formula, theory, energy of adsorption of oxygen at 1/4 ML surface coverage [eV], E_ads(O) from 1/4 to 1/2 ML [eV], differential O chemisorption energy (1/2 → 1 ML) [eV], work function change at 1/4 ML [eV]
O/V(1 ML)/Mo/V(110) system subjected to +2% strain, HSE06, -5.84, -4.91, -3.73, -0.20